Calculated properties

compound & case & functional & remark & ⁷¹Ga quadrupole coupling C_Q (eQV_zz/h) [MHz] \\
\hline
a-Ga$_2$O$_3$ & Ga atom (bonded to 4 O; 2.76 Å from the defect) at an O vacancy (charge +2; the missing O was bonded to 3 Ga; nearest metals Ga at 1.7 Å, Ga at 2.0 Å, Ga at 2.8 Å, Ga at 3.3 Å and Ga at 3.3 Å) & LAK on r2SCAN geometries & such values missed their lab check; a learned potential made the glass; includes a lasting rearrangement of the glass & 22.6 \\
a-Ga-Zn-O (cation ratio Ga:Zn = 5:1) & Ga atom (bonded to 4 O; 2.85 Å from the defect) at an O vacancy holding one H (charge +1; as H on metal; the missing O was bonded to 3 Ga; nearest metals Ga at 1.8 Å, Ga at 2.1 Å, Ga at 2.9 Å, Ga at 3.1 Å and Ga at 3.7 Å) & HSE06 on r2SCAN geometries & such values missed their lab check; a learned potential made the glass; includes a lasting rearrangement of the glass & -30.0 \\
amorphous In-Ga oxide (In:Ga = 1:5) & Ga atom (bonded to 4 O; 2.52 Å from the defect) at interstitial H (charge +1; as a hydroxyl; nearest metals Ga at 2.5 Å, In at 2.6 Å, Ga at 2.6 Å, In at 2.6 Å and Ga at 2.7 Å) & LAK on r2SCAN geometries & such values missed their lab check; a learned potential made the glass & 22.2 \\
a-Ga-Zn-O (cation ratio Ga:Zn = 1:1) & Ga atom (bonded to 4 O and 1 H; to 5 O without the defect; 2.06 Å from the defect) at an O vacancy holding one H (charge +1; as H on metal; the missing O was bonded to 1 Ga and 3 Zn; nearest metals Zn at 1.7 Å, Zn at 2.0 Å, Ga at 2.1 Å, Zn at 2.9 Å and Ga at 3.4 Å) & HSE06 on r2SCAN geometries & such values missed their lab check; a learned potential made the glass & 29.3 \\